{"compound": "monoclinic K3Ni2TaO6", "space_group": "C2/m, No. 12", "method": "r²SCAN+U", "remark": "the magnetic order is undecided", "net magnetic moment [μB/atom]": 0.3}